Calculated properties

Ti6Mo3WAl2 (I4mm) by EAM (force field) (remark: doubtful: it relaxed to a cell whose proportions differ from the given one's by over 8%) → volume per atom 16.9 A^3/atom
Ta4V (R-3m, #166) by vdW-DF → density of states within about 0.2 eV of the Fermi energy 1.461 states/eV per atom